According to BEEF-vdW, CuAuHgSiSe4 (I-4) (remark: doubtful: the cell and its end members may not have kept one structure) has an energy of mixing from Cu2HgSiSe4 and Au2HgSiSe4 in the I-42m structure of -0.397 meV/atom.